crystal; symmetry; method; result
orthorhombic MnIO3F; #62; r2SCAN meta-GGA; enthalpy of formation -1.24 eV/atom
perovskite RuYO3; -; r2SCAN+rVV10; "density 6.98 g/cm3; energy relative to the most stable decomposition products 63 meV/atom; cohesive energy per atom 6.41 eV/atom"
rhombohedral WCa3O6; #146; r2SCAN+U; total magnetic moment per atom 0.00 μB per atom
monoclinic Na2AgC3N3; #8; HSE06 hybrid DFT; theoretical band gap 3.84 eV